Calculated properties

orthorhombic (Pca2_1) ZrO2(001) ferroelectric capacitor with Mo(110) electrodes at zero bias, 8 cation planes thick, bcc Mo strained to fit the film, abrupt single-domain model, polarization counted from cubic fluorite, with 1/2 H added for each outermost cation at its top interface, polarized away from the top interface by r2SCAN+rVV10 (remark: the same calculation in HSE06 missed its lab check) -> EC − EF at the interface that the polarisation points away from 1.56 eV, conduction-band offset from the electrode Fermi level (P toward the interface) 1.40 eV, hole barrier height for polarization directed away from the interface 2.85 eV, φBp at the interface where P points from the film into the electrode 3.01 eV
amorphous In-Ga-O with In:Ga = 1:5, O atom (bonded to 2 In and 2 Ga; 3.32 Å from the defect) at an O vacancy (charge +2; the missing O was bonded to 1 In and 2 Ga; nearest metals Ga at 2.5 Å, In at 2.7 Å, In at 3.4 Å, Ga at 3.6 Å and Ga at 3.7 Å) by DFT (r2SCAN) (remark: not checked against measurements; a learned potential made the glass; includes a lasting rearrangement of the glass; without the cell's charged background, about 0.2 eV higher per unit of positive charge; with the core hole its sign may differ) -> initial-state contribution to the O 1s binding energy shift from the average over O atoms in the defect-free film 0.35 eV, initial-state contribution to the O 1s binding energy shift, referenced to the same atom with no defect present -0.53 eV
amorphous In-Ga-O with In:Ga = 1:2, O atom (bonded to 1 In and 2 Ga; 3.12 Å from the defect) at an O vacancy (charge +2; the missing O was bonded to 3 In and 1 Ga; nearest metals In at 2.3 Å, In at 2.3 Å, Ga at 2.5 Å, In at 2.9 Å and Ga at 3.6 Å) by DFT (r2SCAN) (remark: such values missed their lab check; a learned potential made the glass; includes a lasting rearrangement of the glass) -> ¹⁷O quadrupolar coupling constant C_Q 4.27 MHz, EFG tensor asymmetry 0.47
C diffusion along the coincidence interface of Rh(111) with N-terminated WC-type TaN(0001), 16:13 surface unit cells, twist angle 13.9°, in-plane strain in TaN of 1.5% and 1.5% by RPBE (remark: the same calculation in r2SCAN missed its lab check; an idealized interface) -> segregation energy from the energetically most favorable site in bulk rhodium (negative if exothermic) -0.37 eV
gas-phase reaction GeH4 + PH3 → GeH3PH2 + H2 by PW6B95-D3(BJ)//ωB97X-D3(BJ) (remark: the same calculation in ωB97M-V missed its lab check on activation energies) -> activation enthalpy at 298 K relative to the separated reactants on the singlet surface 242.8 kJ mol⁻¹
interstitial H in amorphous In-Ge oxide (In:Ge = 5:1), 155-atom sample no. 6, Fermi level at the conduction band minimum, against ½H2 by HISS (remark: a learned potential made the glass; not checked against measurements; includes a lasting rearrangement of the glass) -> formation energy of the charge -1 defect at its most stable site as an OH group with two electrons trapped alongside 0.60 eV
pristine Al(111), band of the bend of CH bonded to two C and Ru (mixed with the C-C stretch of CH bonded to two C and Ru; the highest in wavenumber of 6 such; 2 modes per cell) at the reacting site after the step RuCp2 → Ru(C5H5)* + C5H5*, simulation cell of 1.1 nm² by r2SCAN+rVV10 (remark: such values missed their lab check in r2SCAN+rVV10; the product may have lower forms) -> intensity-weighted harmonic frequency ΣI_iω_i/ΣI_i 1436 1/cm, vibrational wavenumber in the harmonic approximation with hydrogen exchanged for deuterium 1318 1/cm
amorphous oxide with a metal composition of In:Ga:Zn = 1:3:2, O atom (bonded to 3 Ga; 2.64 Å from the defect) at interstitial H (charge +1; as a hydroxyl; nearest metals Zn at 2.3 Å, Ga at 2.3 Å, Zn at 2.8 Å, Ga at 2.9 Å and Ga at 3.0 Å) by DFT (r2SCAN) (remark: not checked against measurements; a learned potential made the glass; includes a lasting rearrangement of the glass; without the cell's charged background, about 0.2 eV higher per unit of positive charge; with the core hole its sign may differ) -> initial-state contribution to the O 1s binding energy shift from the average over O atoms in the defect-free film -0.51 eV, initial-state contribution to the O 1s binding energy shift, referenced to the same atom with no defect present -0.01 eV